Simulation summary

With r2SCAN+rVV10, we obtain for atomic F adsorbed on Ir(111), with a quarter layer of O in fcc hollows (2×2) (coverage 0.98 per nm²) a min. d(F–Ir), adsorbate F to surface Ir of 1.94 Å.